DFT results

* the reaction CHCCCH* → CHCCC* + H* on Ru(10-15): r2SCAN+rVV10//rev-vdW-DF2 (remark: the same calculation in rev-vdW-DF2 missed its lab check) activation barrier from the adsorbed reactant 0.78 eV, energy of the transition state relative to the gas-phase reactant -4.61 eV